| Compound | Symmetry | Case | Method | Result |
|---|---|---|---|---|
| V2GeN | P63/mmc | on the lattice of Ti2GeN | rev-vdW-DF2 | electronic DOS in a window of about ±0.2 eV centered on the Fermi energy 1.023 states/eV per atom |
| Pd4Ag4Ge | I4/mmm | - | WC | electronic DOS in a window of about ±0.2 eV centered on the Fermi energy 0.399 states/eV per atom |
| Ta2WS5Te | P3m1 | - | DFT (LDA) | electronic DOS in a window of about ±0.2 eV centered on the Fermi energy 0.715 states/eV per atom |
| SnAlSe3 | P-31m | on the lattice of InSnSe3 | PBEsol+D3(BJ) | electronic DOS in a window of about ±0.2 eV centered on the Fermi energy 0.074 states/eV per atom |
| ZnAg4 | Immm | - | BEEF-vdW | electronic DOS in a window of about ±0.2 eV centered on the Fermi energy 0.299 states/eV per atom |
| ScNbC2 | R-3m | - | DFT-HSE06 | electronic DOS in a window of about ±0.2 eV centered on the Fermi energy 0.106 states/eV per atom |
| CaIn3 | Pm-3m | - | PBEsol+D3(BJ) | electronic DOS in a window of about ±0.2 eV centered on the Fermi energy 0.391 states/eV per atom; mean carrier speed at the Fermi energy 9.819 10⁵ m/s |